Simulation summary

We ran r2SCAN on SiGe (F-43m) with In on 6.25% of the Si sites (1.5×10²¹ cm⁻³) (ordered alloy, periodic array of neutral dopants, at the undoped r2SCAN lattice, no spin-orbit coupling) (remark: not checked against measurements) and found that its host-core-aligned shift of the valence band maximum (VBM) with doping is 0.264 eV, its band-unfolding weight of the VBM state is 86 %, its In contribution to the valence band maximum is 7.7 %, its EC(doped) − EC(undoped) with the host cores aligned is 0.103 eV, its conduction-band-edge spectral weight after doping is 96 % and its In-projected weight of the conduction-band edge is 2.9 %.
When SiGe (F-43m) with In replacing 1.56% of the Si atoms (3.7×10²⁰ cm⁻³) (ordered alloy, periodically repeated neutral dopants, lattice constants fixed at the undoped r2SCAN values, no SOC) is calculated with r2SCAN (remark: not checked against measurements), the host-core-aligned shift of the valence band maximum (VBM) with doping is 0.111 eV, the band-unfolding weight of the VBM state is 87 %, the In contribution to the valence band maximum is 4.4 %, the EC(doped) − EC(undoped) with the host cores aligned is 0.025 eV, the conduction-band-edge spectral weight after doping is 99 % and the In-projected weight of the conduction-band edge is 0.5 %.
We ran LAK on r2SCAN geometries on Ge (Fd-3m) with In on 1.56% of the Ge sites (6.8×10²⁰ cm⁻³) (periodic array of neutral dopants, at the undoped r2SCAN lattice, no spin-orbit coupling, conduction band edge taken at L) (remark: not checked against measurements) and found that its host-core-aligned shift of the valence band maximum (VBM) with doping is 0.139 eV, its band-unfolding weight of the VBM state is 93 %, its In contribution to the valence band maximum is 4.0 %, its EC(doped) − EC(undoped) with the host cores aligned is 0.054 eV, its conduction-band-edge spectral weight after doping is 94 % and its In-projected weight of the conduction-band edge is 0.4 %.
We ran r2SCAN on boron-doped 4H-SiC (P6_3mc) containing 3.0×10²¹ cm⁻³ of substitutional B_Si (6.25% of that sublattice) (neutral dopant in a periodic supercell, hexagonal site with 4 C neighbors, undoped r2SCAN lattice parameters, 3m site symmetry, without SOC) (remark: not checked against measurements; another form is close in energy, and other methods may prefer it) and found that its host-core-aligned shift of the valence band maximum (VBM) with doping is 0.316 eV, its band-unfolding weight of the VBM state is 86 %, its B contribution to the valence band maximum is 3.6 %, its EC(doped) − EC(undoped) with the host cores aligned is 0.237 eV, its conduction-band-edge spectral weight after doping is 99 % and its B-projected weight of the conduction-band edge is 0.6 %.
We ran LAK on r2SCAN geometries on SnO₂:Hf (P42/mnm, 6.25% of the Sn sublattice, [Hf] = 1.7×10²¹ cm⁻³) (periodically repeated neutral dopants, lattice constants fixed at the undoped r2SCAN values, no SOC) (remark: not checked against measurements) and found that its host-core-aligned shift of the valence band maximum (VBM) with doping is 0.002 eV, its band-unfolding weight of the VBM state is 100 %, its Hf contribution to the valence band maximum is 0.0 %, its EC(doped) − EC(undoped) with the host cores aligned is 0.227 eV, its conduction-band-edge spectral weight after doping is 95 % and its Hf-projected weight of the conduction-band edge is 1.2 %.
When ZnO (space group P6_3mc) doped with 8.8×10²⁰ cm⁻³ of Ti replacing 2.08% of the Zn atoms (periodically repeated neutral dopants, lattice constants fixed at the undoped r2SCAN values, no SOC) is calculated with TASK on r2SCAN geometries (remark: not checked against measurements), the host-core-aligned shift of the valence band maximum (VBM) with doping is -0.021 eV, the band-unfolding weight of the VBM state is 87 %, the Ti contribution to the valence band maximum is 0.1 %, the valence band edge spin splitting (minority minus majority) is 0.000 eV, the EC(doped) − EC(undoped) with the host cores aligned is -0.057 eV and the conduction-band-edge spectral weight after doping is 99 %.
We ran HSE06 on r2SCAN geometries on aluminum-doped 4H-SiC (P6_3mc) containing 3.0×10²¹ cm⁻³ of substitutional Al_C (6.25% of that sublattice) (neutral dopant in a periodic supercell, hexagonal site with 4 Si neighbors, undoped r2SCAN lattice parameters, 3m site symmetry, without SOC) (remark: not checked against measurements; another form is close in energy, and other methods may prefer it) and found that its host-core-aligned shift of the valence band maximum (VBM) with doping is -0.287 eV, its band-unfolding weight of the VBM state is 69 %, its Al contribution to the valence band maximum is 0.3 % and its valence band edge spin splitting (minority minus majority) is 0.014 eV.
We ran TASK on r2SCAN geometries on Zn-site-doped InGaZnO₄ (R3m, Al/(Al + Zn) = 6.25 at.%, N_Al = 7.7×10²⁰ cm⁻³) (ordered uncharged dopants in a crystal with separate gallium and zinc layers, r2SCAN-optimized lattice of the undoped material, spin-orbit effects ignored) (remark: not checked against measurements) and found that its host-core-aligned shift of the valence band maximum (VBM) with doping is -0.062 eV, its band-unfolding weight of the VBM state is 85 %, its Al contribution to the valence band maximum is 0.1 %, its EC(doped) − EC(undoped) with the host cores aligned is -0.051 eV, its conduction-band-edge spectral weight after doping is 100 % and its Al-projected weight of the conduction-band edge is 0.3 %.
When β-Ga2O3 (C2/m) with Sn on 4.17% of the Ga sites (1.6×10²¹ cm⁻³) (periodic array of neutral dopants, site beside 6 O, at the undoped r2SCAN lattice, site symmetry m, no spin-orbit coupling) is calculated with LAK on r2SCAN geometries (remark: not checked against measurements), the host-core-aligned shift of the valence band maximum (VBM) with doping is -0.064 eV, the band-unfolding weight of the VBM state is 96 %, the Sn contribution to the valence band maximum is 0.0 %, the EC(doped) − EC(undoped) with the host cores aligned is -0.135 eV, the conduction-band-edge spectral weight after doping is 99 % and the Sn-projected weight of the conduction-band edge is 5.1 %.
We ran LAK on r2SCAN geometries on heavily Sn-doped Si₃Ge (P-4m2) with 0.694% substitution on the Si sublattice (2.5×10²⁰ cm⁻³) (ordered alloy, periodic array of neutral dopants, site beside 2 Si and 2 Ge, at the undoped r2SCAN lattice, site symmetry mm2, no spin-orbit coupling) (remark: not checked against measurements; another form is close in energy, and other methods may prefer it) and found that its host-core-aligned shift of the valence band maximum (VBM) with doping is 0.015 eV, its band-unfolding weight of the VBM state is 98 %, its Sn contribution to the valence band maximum is 1.7 %, its EC(doped) − EC(undoped) with the host cores aligned is 0.000 eV, its conduction-band-edge spectral weight after doping is 100 % and its Sn-projected weight of the conduction-band edge is 0.6 %.
We ran TASK on r2SCAN geometries on the 3C polytype of SiC (F-43m) with gallium substituting for 3.7% of the silicon at a dopant density of 1.8×10²¹ cm⁻³ (periodically repeated neutral dopants, lattice constants fixed at the undoped r2SCAN values, no SOC) (remark: not checked against measurements) and found that its host-core-aligned shift of the valence band maximum (VBM) with doping is 0.205 eV, its band-unfolding weight of the VBM state is 78 %, its Ga contribution to the valence band maximum is 7.0 %, its EC(doped) − EC(undoped) with the host cores aligned is 0.124 eV, its conduction-band-edge spectral weight after doping is 98 % and its Ga-projected weight of the conduction-band edge is 2.5 %.
When In₂O₃:Ti (Ia-3, [Ti] = 9.5×10²⁰ cm⁻³, 3.12% of In sites) (neutral dopant in a periodic supercell, site coordinated by 6 O, undoped r2SCAN lattice parameters, site symmetry 2, without SOC) is calculated with LAK on r2SCAN geometries (remark: not checked against measurements; another form is close in energy, and other methods may prefer it), the host-core-aligned shift of the valence band maximum (VBM) with doping is -0.026 eV, the band-unfolding weight of the VBM state is 91 %, the Ti contribution to the valence band maximum is 0.1 %, the EC(doped) − EC(undoped) with the host cores aligned is 0.047 eV, the conduction-band-edge spectral weight after doping is 98 % and the Ti-projected weight of the conduction-band edge is 0.5 %.
When SnO₂:Ge (P42/mnm, 4.17% of the Sn sublattice, [Ge] = 1.1×10²¹ cm⁻³) (periodically repeated neutral dopants, lattice constants fixed at the undoped r2SCAN values, no SOC) is calculated with LAK on r2SCAN geometries (remark: not checked against measurements), the host-core-aligned shift of the valence band maximum (VBM) with doping is 0.060 eV, the band-unfolding weight of the VBM state is 97 %, the Ge contribution to the valence band maximum is 0.0 %, the EC(doped) − EC(undoped) with the host cores aligned is -0.085 eV, the conduction-band-edge spectral weight after doping is 99 % and the Ge-projected weight of the conduction-band edge is 3.0 %.
We ran TASK on r2SCAN geometries on hexagonal SiC (4H, P6₃mc) containing 7.6×10²⁰ Al atoms/cm³ in place of 1.56% of the Si atoms (neutral dopant in a periodic supercell, hexagonal site with 4 C neighbors, undoped r2SCAN lattice parameters, 3m site symmetry, without SOC) (remark: not checked against measurements; another form is close in energy, and other methods may prefer it) and found that its host-core-aligned shift of the valence band maximum (VBM) with doping is 0.065 eV, its band-unfolding weight of the VBM state is 92 %, its Al contribution to the valence band maximum is 1.4 %, its EC(doped) − EC(undoped) with the host cores aligned is 0.042 eV, its conduction-band-edge spectral weight after doping is 99 % and its Al-projected weight of the conduction-band edge is 0.5 %.
When SiGe (F-43m) with Pb on 6.25% of the Ge sites (1.5×10²¹ cm⁻³) (ordered alloy, periodic array of neutral dopants, at the undoped r2SCAN lattice, no spin-orbit coupling) is calculated with LAK on r2SCAN geometries (remark: not checked against measurements), the host-core-aligned shift of the valence band maximum (VBM) with doping is 0.099 eV, the band-unfolding weight of the VBM state is 95 %, the Pb contribution to the valence band maximum is 6.8 %, the EC(doped) − EC(undoped) with the host cores aligned is -0.003 eV, the conduction-band-edge spectral weight after doping is 96 % and the Pb-projected weight of the conduction-band edge is 4.9 %.
We ran LAK on r2SCAN geometries on In₂O₃:Sn (Ia-3, [Sn] = 9.5×10²⁰ cm⁻³, 3.12% of In sites) (neutral dopant in a periodic supercell, site coordinated by 6 O, undoped r2SCAN lattice parameters, site symmetry -3, without SOC) (remark: not checked against measurements; another form is close in energy, and other methods may prefer it) and found that its host-core-aligned shift of the valence band maximum (VBM) with doping is -0.040 eV, its band-unfolding weight of the VBM state is 96 %, its Sn contribution to the valence band maximum is 0.1 %, its EC(doped) − EC(undoped) with the host cores aligned is -0.082 eV, its conduction-band-edge spectral weight after doping is 99 % and its Sn-projected weight of the conduction-band edge is 2.5 %.
When R3m-phase InGaZnO₄ doped on the Zn site at Mg/(Mg + Zn) = 11.1 at.% (1.4×10²¹ Mg atoms/cm³) (ordered uncharged dopants in a crystal with separate gallium and zinc layers, r2SCAN-optimized lattice of the undoped material, spin-orbit effects ignored) is calculated with LAK on r2SCAN geometries (remark: not checked against measurements), the host-core-aligned shift of the valence band maximum (VBM) with doping is -0.064 eV, the band-unfolding weight of the VBM state is 92 %, the Mg contribution to the valence band maximum is 0.1 %, the EC(doped) − EC(undoped) with the host cores aligned is 0.035 eV, the conduction-band-edge spectral weight after doping is 100 % and the Mg-projected weight of the conduction-band edge is 0.4 %.
We ran LAK on r2SCAN+rVV10 geometries on 2H-MoS₂ (P63/mmc) with 12.5% of the Mo atoms replaced by V (2.3×10²¹ cm⁻³) (bulk layered material, ordered neutral dopants, lattice constants fixed at pristine r2SCAN+rVV10 values, SOC neglected) (remark: not checked against measurements) and found that its host-core-aligned shift of the valence band maximum (VBM) with doping is 0.267 eV, its band-unfolding weight of the VBM state is 91 %, its V contribution to the valence band maximum is 22 %, its EC(doped) − EC(undoped) with the host cores aligned is 0.110 eV, its conduction-band-edge spectral weight after doping is 96 % and its V-projected weight of the conduction-band edge is 4.6 %.
We ran TASK on r2SCAN geometries on InAs (F-43m) with Si on 3.12% of the As sites (5.6×10²⁰ cm⁻³) (periodic array of neutral dopants, at the undoped r2SCAN+rVV10 lattice, no spin-orbit coupling) (remark: not checked against measurements) and found that its host-core-aligned shift of the valence band maximum (VBM) with doping is 0.099 eV, its band-unfolding weight of the VBM state is 96 %, its Si contribution to the valence band maximum is 3.9 %, its EC(doped) − EC(undoped) with the host cores aligned is 0.106 eV, its conduction-band-edge spectral weight after doping is 98 % and its Si-projected weight of the conduction-band edge is 1.2 %.
When cubic SiC (3C, F-43m) doped with 4.5×10²⁰ cm⁻³ Al (0.926% of the Si sites) (periodically repeated neutral dopants, lattice constants fixed at the undoped r2SCAN values, no SOC) is calculated with r2SCAN (remark: not checked against measurements), the host-core-aligned shift of the valence band maximum (VBM) with doping is 0.047 eV, the band-unfolding weight of the VBM state is 91 %, the Al contribution to the valence band maximum is 1.2 %, the EC(doped) − EC(undoped) with the host cores aligned is 0.024 eV, the conduction-band-edge spectral weight after doping is 100 % and the Al-projected weight of the conduction-band edge is 0.4 %.
We ran LAK on r2SCAN geometries on Si:Bi (Fd-3m, [Bi] = 9.2×10²⁰ cm⁻³, 1.85% of Si sites) (periodically repeated neutral dopants, lattice constants fixed at the undoped r2SCAN values, no SOC) (remark: not checked against measurements) and found that its host-core-aligned shift of the valence band maximum (VBM) with doping is -0.014 eV, its band-unfolding weight of the VBM state is 98 %, its Bi contribution to the valence band maximum is 5.0 %, its EC(doped) − EC(undoped) with the host cores aligned is -0.093 eV, its conduction-band-edge spectral weight after doping is 91 % and its Bi-projected weight of the conduction-band edge is 6.0 %.
We ran TASK on r2SCAN geometries on β-Ga2O3 (C2/m) with Nb on 2.5% of the Ga sites (9.5×10²⁰ cm⁻³) (periodic array of neutral dopants, site beside 6 O, at the undoped r2SCAN lattice, site symmetry m, no spin-orbit coupling) (remark: not checked against measurements; its carriers are neither clearly free nor bound) and found that its host-core-aligned shift of the valence band maximum (VBM) with doping is -0.027 eV, its band-unfolding weight of the VBM state is 99 %, its Nb contribution to the valence band maximum is 0.1 %, its valence band edge spin splitting (minority minus majority) is 0.000 eV, its EC(doped) − EC(undoped) with the host cores aligned is 0.064 eV and its conduction-band-edge spectral weight after doping is 88 %.
When Ge:P (Fd-3m, [P] = 6.8×10²⁰ cm⁻³, 1.56% of Ge sites) (periodic neutral impurities, r2SCAN lattice of the undoped host, spin-orbit coupling neglected, conduction band minimum taken at the L point) is calculated with HSE06 on r2SCAN geometries (remark: not checked against measurements), the host-core-aligned shift of the valence band maximum (VBM) with doping is -0.070 eV, the band-unfolding weight of the VBM state is 99 %, the P contribution to the valence band maximum is 1.2 %, the EC(doped) − EC(undoped) with the host cores aligned is -0.115 eV, the conduction-band-edge spectral weight after doping is 96 % and the P-projected weight of the conduction-band edge is 2.2 %.
We ran r2SCAN on SnO₂:Bi (P42/mnm, 4.17% of the Sn sublattice, [Bi] = 1.1×10²¹ cm⁻³) (periodically repeated neutral dopants, lattice constants fixed at the undoped r2SCAN values, no SOC) (remark: not checked against measurements; its carriers are neither clearly free nor bound) and found that its host-core-aligned shift of the valence band maximum (VBM) with doping is -0.021 eV, its band-unfolding weight of the VBM state is 99 %, its Bi contribution to the valence band maximum is 0.0 % and its valence band edge spin splitting (minority minus majority) is 0.015 eV.